Calculated properties

With r²SCAN, we obtain for the complex formed by a substitutional Sn impurity at the Hf site and a substitutional Ta impurity at the Hf site in monoclinic hafnium(IV) oxide (total magnetic moment 0 μB for q = +1 and 1 μB for q = 0, metastable configuration at q = 0) (remark: one charge is never the lowest (negative U); such values missed their lab check) a relaxation energy (charge +1, from the geometry of charge 0) of 1.14 eV, a Huang Rhys factor (charge +1, from the geometry of charge 0) of 21, an effective phonon energy (charge +1, along the +1/0 configuration coordinate) of 50 meV, a relaxation energy (charge 0, from the geometry of charge +1) of 0.71 eV, a Huang Rhys factor (charge 0, from the geometry of charge +1) of 14 and an effective phonon energy (charge 0, along the +1/0 configuration coordinate) of 39 meV.

With HISS, we obtain for S on C's site next to a vacancy of Si in 4H-SiC (P63mc) (on the hexagonal site of Si and the quasi-cubic site of C, net spin 1 μB at charge +1 and 2 μB at charge 0) (remark: the spin is unsure; may be a broken-symmetry spin state; such values missed their lab check) a relaxation energy (charge +1, from the geometry of charge 0) of 0.48 eV, a Huang Rhys factor (charge +1, from the geometry of charge 0) of 7.1, an effective phonon energy (charge +1, along the +1/0 configuration coordinate) of 62 meV, a relaxation energy (charge 0, from the geometry of charge +1) of 0.42 eV, a Huang Rhys factor (charge 0, from the geometry of charge +1) of 6.2 and an effective phonon energy (charge 0, along the +1/0 configuration coordinate) of 60 meV.

With HISS, we obtain for Li on Al's site in alpha-Al2O3 (R-3c) (net spin 0 μB at charge 0 and 1 μB at charge -1) (remark: from an extrapolated curve; such values missed their lab check) a relaxation energy (charge 0, from the geometry of charge -1) of 3.09 eV.

Calculations on the complex formed by Al on a lattice site and a H interstitial in carbon (C) (No. 227) (net spin moment: 1 μB for charge -1, 0 μB for charge -2) with HSE (remark: the pair isn't bound at some charges; such values missed their lab check) yield a relaxation energy (charge -1, from the geometry of charge -2) of 0.21 eV, a Huang Rhys factor (charge -1, from the geometry of charge -2) of 2.6, an effective phonon energy (charge -1, along the -1/-2 configuration coordinate) of 80 meV, a relaxation energy (charge -2, from the geometry of charge -1) of 0.24 eV, a Huang Rhys factor (charge -2, from the geometry of charge -1) of 2.9 and an effective phonon energy (charge -2, along the -1/-2 configuration coordinate) of 81 meV.